Calculated properties

DFT-PBEsol predicts that orthorhombic ZnMgSiO4 (#24) (uniaxial [010] strain of +1%) has an average volume per atom of 11.4 Å^3/atom.